DFT results

| crystal | space group | functional | density of states within about 0.2 eV of the Fermi level [states/eV per atom] | mean Fermi velocity [10⁵ m/s] |
|---|---|---|---|---|
| AuAg₂ | Immm | r²SCAN | 0.250 | 12.42 |